{"formula": "NiPdSb", "sg": "#216", "xc": "r2SCAN+rVV10", "DOS near EF (about ±0.2 eV) [states/eV per atom]": 0.598, "mean carrier speed at the Fermi energy [10⁵ m/s]": 7.219}
{"formula": "Ti₂Zr₃N₅", "sg": "#71", "xc": "DFT-PBEsol", "DOS near EF (about ±0.2 eV) [states/eV per atom]": 0.354, "polycrystalline shear modulus in the Voigt-Reuss-Hill approximation [GPa]": 166.8, "Young's modulus E in the Hill approximation [GPa]": 416.3, "Poisson's ratio (Voigt–Reuss–Hill average)": 0.248, "polycrystalline P-wave velocity [km s⁻¹]": 8.599, "transverse acoustic velocity vT in polycrystalline form [km s⁻¹]": 4.980}
{"formula": "PuGe₃", "sg": "#221", "xc": "PBEsol+SOC", "remark": "not the ground state", "DOS near EF (about ±0.2 eV) [states/eV per atom]": 1.331, "largest atomic spin magnetic moment [μ_B]": 4.062, "maximum absolute m_orb over all atomic sites [μ_B]": 1.937}
{"formula": "BaLa5Sb6", "sg": "C2/m", "case": "(010) surface, 6.9 Å film", "xc": "HSEsol", "DOS near EF (about ±0.2 eV) [states/eV per atom]": 0.602}
{"formula": "(10-11)-oriented Sn₃Au₂ surface", "sg": "#167", "case": "11.7-Å-thick slab", "xc": "AM05", "DOS near EF (about ±0.2 eV) [states/eV per atom]": 0.459}
{"formula": "Ti2Cr2CN3", "sg": "R-3m", "case": "(11-20) surface, 7.4 Å film", "xc": "DFT (LDA)", "DOS near EF (about ±0.2 eV) [states/eV per atom]": 0.650, "largest atomic spin magnetic moment [μ_B]": 0.003}
{"formula": "(100)-oriented IrTiSr surface", "sg": "#129", "case": "8.6-Å-thick slab", "xc": "DFT (r2SCAN)", "DOS near EF (about ±0.2 eV) [states/eV per atom]": 0.988}
{"formula": "(101)-oriented ZnTi₅Sb₂ surface", "sg": "#140", "case": "11.4-Å-thick slab", "xc": "DFT-PBEsol", "DOS near EF (about ±0.2 eV) [states/eV per atom]": 1.099}
{"formula": "BaRuZnP", "sg": "P4/nmm", "case": "(100) surface, 5.9 Å film", "xc": "r2SCAN+SOC", "DOS near EF (about ±0.2 eV) [states/eV per atom]": 0.612}
{"formula": "(110)-oriented Ni₄Ti surface", "sg": "#87", "case": "15.9-Å-thick slab", "xc": "DFT (r2SCAN)", "DOS near EF (about ±0.2 eV) [states/eV per atom]": 1.142}
{"formula": "(10-10)-oriented In₃AuSr₃Ge₂ surface", "sg": "#189", "case": "13.0-Å-thick slab", "xc": "hybrid DFT (HSE06)", "DOS near EF (about ±0.2 eV) [states/eV per atom]": 0.335}
{"formula": "La2Pt3NiIn2", "sg": "P3m1", "case": "(11-20) surface, 6.9 Å film", "xc": "hybrid DFT (HSE06)", "DOS near EF (about ±0.2 eV) [states/eV per atom]": 0.411}